Cs2CuH3 in P63/mmc / HSE06 / calculated E_gap 2.94 eV
hexagonal NaPuO2(CO3) in P6_3/mmc, #194 / r²SCAN / conduction-band density-of-states effective mass 14 m_e / effective DOS Nc (T = 300 K) 1.3e+21 cm^-3 / energy separation to the next conduction band of the same spin 0.00 eV / hole effective mass mh* 39 m_e / mdh* 30 m_e / hole effective density of states (Nv) at 300 K 4.1e+21 cm^-3
K3AgCu2Cl8 in C2/m / r2SCAN+U+rVV10 / nearest-neighbour bond length d(Cu–Cl) 2.16 Å / nearest-neighbour bond length d(Ag–Cl) 2.49 Å / nearest-neighbour bond length d(K–Cl) 3.01 Å
tetragonal Ti2Co5SiB2 in P4/mbm, #127 / r²SCAN / g(EF) 0.41 per eV per atom
BaIrIn6 in P4/mmm / r²SCAN (remark: metallic, and in good metals electrons carry most of the heat) / Pugh's ductility index (B/G) 2.10 / longitudinal wave velocity 3.51 km/s / speed of sound (transverse waves) 1.89 km/s / average speed of sound 2.11 km/s / Debye temperature TD 212 K / amorphous limit of the lattice thermal conductivity 0.46 W/(m·K)
orthorhombic MnAu5Zn6 in Immm, #71 / r²SCAN / net magnetic moment μ 0.35 μB/atom
Li2BeSiTe4 in I-4 / HSE06 / calculated E_gap 2.14 eV
PdAuF6 in P-1 / r²SCAN / mdh* 4.6 m_e / hole effective density of states (Nv) at 300 K 2.5e+20 cm^-3 / VB1–VB2 splitting in the spin channel of the VBM 0.20 eV
hexagonal Sr2Mg12Zn7 in P-6, #174 / r²SCAN / nearest-neighbour bond length d(Mg–Zn) 2.70 Å / nearest-neighbour bond length d(Sr–Zn) 3.35 Å
orthorhombic CsSb in P2_12_12_1, #19 / r2SCAN+rVV10 / smallest antimony–antimony separation d_min 2.86 Å / nearest-neighbour bond length d(Cs–Sb) 3.78 Å
trigonal PdRhTeO6 in P-31c, #163 / r²SCAN / plasma frequency ωp 0.62 eV / root-mean-square Fermi velocity 1.23 ×10⁵ m/s / electrical resistivity times electron MFP 166 ×10⁻¹⁶ Ω m² / smallest principal plasma frequency 0.61 eV / largest intraband plasma frequency 0.65 eV / ρ0λ along the best axis 153 ×10⁻¹⁶ Ω m²
tetragonal AgCdFeF6 in P4_2nm, #102 / r2SCAN+U / average Bader volume per Ag atom 19.5 Å3 / average Bader volume per Cd atom 14.8 Å3 / average Bader volume per Fe atom 7.3 Å3 / average Bader volume per F atom 14.8 Å3
Li3AlGeO5 in Pna21 / r2SCAN shifted to the HSE06 gap / refractive index at 589 nm for light polarized along a 1.66 / RI at 589 nm (along b) 1.65 / refractive index at 589 nm for light polarized along c 1.66
CaYIn in P63/mmc / r²SCAN / K0 45 GPa
orthorhombic V2Si in Pnma, #62 / r²SCAN / ρλ figure of merit along the worst transport axis 23.0 ×10⁻¹⁶ Ω m²
YPdSi2 in Cmcm / r²SCAN / V/N 17.9 Å^3/atom
RbLi2VS4 in Ama2 / r2SCAN+rVV10 shifted to the HSE06 gap / calculated absorption onset energy minus bandgap 0.20 eV / energy at which direct absorption first reaches 10 per micrometre 3.03 eV / α at 589 nm (direct transitions only) 0.00 per μm / ideal solar cell efficiency for a 0.5 μm thick absorber with direct absorption only 8.2 %
monoclinic ErCu(TeO3)2Cl in P2_1/c, #14 / r²SCAN / total magnetization excluding 4f moments 0.00 μB per formula unit
cubic Cs2AgErCl6 in Fm-3m, #225 / r2SCAN+rVV10 / V/N 29.6 Å^3/atom
orthorhombic Rb2Au2ZrSe4 in C222, #21 / r2SCAN+rVV10 / energy above the convex hull 46 meV atom⁻¹ / cohesive energy of the solid 3.94 eV atom⁻¹ / density ρ 6.28 g cm⁻³ / formation energy E_f calculated with spin–orbit coupling (SOC) -1.038 eV atom⁻¹
TiRhZn2 in P21/m / r²SCAN / V/N 14.2 Å^3/atom
Y2Pt4Ga3Si in P-4m2 / r²SCAN / DOS(EF) (with SOC) 0.31 per eV per atom
orthorhombic LaCoC2 in Amm2, #38 / r²SCAN / reflectivity at 450 nm 42 % / reflectivity at 550 nm 42 % / reflectivity at 633 nm 40 % / reflectivity at 650 nm 39 %
orthorhombic Fe3AuO in Cmcm, #63 / r²SCAN / average Bader volume per Fe atom 11.0 Å3 / average Bader volume per Au atom 19.7 Å3 / average Bader volume per O atom 9.8 Å3
monoclinic Sr2Mg2Ga in C2/c, #15 / r²SCAN / partial DOS of Sr 4d states at EF per eV and Sr atom 0.75 / partial DOS of Ga 4s states at EF per eV and Ga atom 0.023 / partial DOS of Ga 4p states at EF per eV and Ga atom 0.57
monoclinic HfPd2Au6 in C2/m, #12 / r²SCAN / elastic stiffness constant C44 62.7 GPa / elastic stiffness constant C55 41.8 GPa / elastic stiffness constant C66 47.5 GPa / elastic stiffness constant C15 0.1 GPa / elastic stiffness constant C25 2.2 GPa / elastic stiffness constant C35 4.0 GPa
ZrNi4Sb in F-43m / r²SCAN / ΔHf -0.33 eV atom⁻¹
Rb2KZnBr5 in I4/mcm / r2SCAN+rVV10 / Rb 4p PDOS per atom integrated over occupied states 6.0 / occupied Rb 4p band centre relative to the VBM -9.32 eV / K 3p PDOS per atom integrated over occupied states 6.0 / occupied K 3p band centre relative to the VBM -12.51 eV / Zn 3d PDOS per atom integrated over occupied states 10 / occupied Zn 3d band centre relative to the VBM -5.74 eV
HfFe4As2 in P42/mnm, 57Fe Mössbauer spectrum / r²SCAN / δIS (Fe, rel. to α-Fe) 0.35 mm/s / iron quadrupole splitting Δ 0.48 mm/s / electric field gradient Vzz at Fe 2.52 ×10²¹ V/m² / EFG asymmetry (Fe) 0.94 / spin magnetic moment in the Fe atomic sphere 2.59 Bohr magnetons
tetragonal Zr3Fe2Ir in P4/mmm, #123 / r²SCAN / mean imaginary part of the interband dielectric function from 800 to 2500 nm 36
trigonal In2S3 / r2SCAN+rVV10 / conduction-band density-of-states effective mass 0.71 m_e / effective DOS Nc (T = 300 K) 1.5e+19 cm^-3 / energy difference between the first and second conduction bands 2.95 eV / hole effective mass mh* 0.90 m_e / mdh* 6.1 m_e / hole effective density of states (Nv) at 300 K 3.8e+20 cm^-3
YAg2Zn9 in R-3m / r²SCAN / ρλ figure of merit along the worst transport axis 27.8 ×10⁻¹⁶ Ω m²